| Compound | Symmetry | System | Functional | Remark | Result |
|---|---|---|---|---|---|
| MoFeP | Pnma | +1.5% uniaxial strain along [001] | GGA-PBEsol | - | electronic density of states near the Fermi level (within about 0.4 eV) 0.821 states/eV per atom; E_strain 3.244 meV per atom; uniaxial normal stress (compression negative) 5.943 GPa |
| orthorhombic O8TiVW2 | Pmmm, orthorhombic | - | DFT-LDA | doubtful | electronic density of states near the Fermi level (within about 0.4 eV) 0.601 states/eV per atom |
| HfZrCN | Pm | +1% uniaxial strain along [010] | GGA-PBE | - | electronic density of states near the Fermi level (within about 0.4 eV) 0.236 states/eV per atom |
| monoclinic BiNbSn | Cc, monoclinic | - | WC | - | electronic density of states near the Fermi level (within about 0.4 eV) 0.464 states/eV per atom |